| compound | functional | remark | thermodynamic threshold energy at 0 K [eV] |
|---|---|---|---|
| gas-phase dissociative electron attachment e⁻ + ZrMeCl → ZrCl⁻ + CH3 | B2GP-PLYP-D3(BJ)//ωB97X-D3(BJ) | not checked against measurements; a ground state's spin is unsure; spin-contaminated | 2.06 |
| gas-phase ion-pair dissociation e⁻ + BCl(NH3) → B(NH3)⁺ + Cl⁻ + e⁻ | CCSD(T)//ωB97X-D3(BJ) | not checked against measurements | 7.15 |
| gas-phase dissociative electron attachment e⁻ + TeMe2 → TeMe + CH3⁻ | r²SCAN-D4//ωB97X-D3(BJ) | not checked against measurements | 2.15 |
| gas-phase ion-pair dissociation e⁻ + CHFBr2 → CHBr2⁺ + F⁻ + e⁻ | B2GP-PLYP-D3(BJ)//ωB97X-D3(BJ) | not checked against measurements | 9.17 |